Calculated properties

Formula  Symmetry  Method  Calculated widest band gap in the vicinity of the Fermi level [eV]  Calculated occupied-unoccupied gap [eV]  measured
HfSrO3  R-3c, no. 167  r2SCAN+D3(BJ)  4.728  4.728  HfSrO3 (cubic perovskite, Pm-3m): band gap 6.1 eV